First-principles data

monoclinic BiSbTe3 (space group #10), Sr-for-Sb substitution (SrSb), alloy with an ordered atomic arrangement by r²SCAN+rVV10 -> Bader charge on Sr for defect charge state q = -1 1.42 e